DFT results

Task: estimate the LDA result for TiNbSnC (P-6m2).
Answer: energy of formation -0.7 eV/atom

Q: What does r2SCAN give for ilmenite-type NaMnCl3 ((11-20)-plane biaxial strain: +3%, cell clamped out of plane)?
A: The net moment is 1.0 μB/atom.

Task: estimate the PBEsol result for beta-SrCN2 (R-3m) (at 8 GPa).
Answer: change in volume -10.07 %

Task: estimate the PBEsol+SOC result for CoNi7 (Fm-3m) (same cell size and shape as CoIr7).
Answer: computed band gap 0.0 eV

Q: What does PET-MAD-S 1.6 (machine-learned potential) give for Zr3N2 (R-3m) (+2.4% strain applied along the [1-100] axis) (remark: without LO-TO splitting)?
A: The top optical phonon is 460 cm-1.

Task: estimate the PBEsol result for AgCaAlTe3 (P1).
Answer: mean electron mass 0.18 m_e

Q: What does PBEsol give for Hf3ZrZn2N2 (Cm)?
A: The volume is 15 Å³/atom.

Q: What does r2SCAN give for Nb2Ir3Pt3 (Fmmm)?
A: The density of states within about 0.4 eV of the Fermi level is 0.549 states/eV per atom, the highest zone-centre vibration of the computed cell is 194.2 cm⁻¹ and the energy of mixing from NbIr3 and NbPt3 in the Pm-3m structure is -3.009 meV/atom.

Task: estimate the r2SCAN result for CuIn2AsSe2 (I-4m2) (+1.5% (001) biaxial strain).
Answer: computed band gap 0.0 eV

Q: What does r2SCAN give for Cd3ZnO4 (P-43m) (-1% (110) biaxial strain)?
A: The energy relative to the unstrained cell is 1.147 meV/atom and the mean in-plane stress, positive in tension is -1.198 GPa.

Task: estimate the r2SCAN+rVV10 result for Rh2CuGa (Fm-3m).
Answer: density of states within about 0.2 eV of the Fermi level 0.892 states/eV per atom, mean Fermi velocity 3.858 10⁵ m/s, Drude plasma energy (mean over directions) 6.212 eV and resistivity times mean free path, ρλ (mean over directions) 7.305 10⁻¹⁶ Ω m²

Q: What does r2SCAN give for TiNbIn (I4mm)?
A: The density is 7.527 g/cm³, the mean distance to the nearest neighbour is 2.855 Å, the lattice constant a is 3.437 Å, the lattice constant c is 9.548 Å and the mean distance from the Ti site to its 14 nearest neighbours is 3.089 Å.

Q: What does r2SCAN+rVV10 give for Nb2NiSi2 (P4/mbm)?
A: The density of states within about 0.2 eV of the Fermi level is 0.555 states/eV per atom.

Task: estimate the optB88-vdW result for SrTi2C2 (I4/mmm) (on the lattice of SrMn2C2) (remark: doubtful: it relaxed to a cell whose proportions differ from the given one's by over 8%).
Answer: density of states within about 0.2 eV of the Fermi level 0.473 states/eV per atom

Q: What does HSE06 give for LuCuSSe (P3m1)?
A: The computed smallest direct gap is 2.792 eV.

Q: What does r2SCAN give for WV2Si6 (C222)?
A: The volume is 13 Å³/atom.